formula & system & functional & result \\
\hline
(2×1)-reconstructed Si(100) surface with one H per dimer atom, to which 2.5 HF per nm² are then added & recoil ejection of SiF3 from the surface, kick along the outward normal to the group SiF3 as a whole, which has 1 Si-Si bond to the surface and whose Si lies 0.93 Å below the highest atom, 1.18 nm² cell at 0 K, one trajectory after a recoil of 4.07 eV & r2SCAN molecular dynamics & largest displacement in the slab (as the SiF3 comes clear) 0.57 Å \\
α-cristobalite SiO2(101) with 4.9 single silanols per nm², then modified (added HCl: 3.7 per nm²) & recoil ejection of HCl from the surface, kick along the outward normal to the group HCl as a whole, which has no covalent bonds to the surface and whose Cl is outermost, 1.63 nm² cell at 0 K, one trajectory after a recoil of 0.7592 eV & r2SCAN molecular dynamics & largest displacement in the slab (as the HCl comes clear) 0.78 Å \\
Si0.5Ge0.5(100)-(2×1), with one Cl on each dimer atom & recoil ejection of GeCl from the surface, kick 25° from the outward normal at a random open azimuth to the group GeCl as a whole, which has 2 Ge-Ge and 1 Ge-Si bonds to the surface and whose Ge lies 2.05 Å below the highest atom, 1.22 nm² cell at 0 K, one trajectory after a recoil of 7.157 eV & r2SCAN molecular dynamics & largest displacement in the slab (as the GeCl comes clear) 1.13 Å \\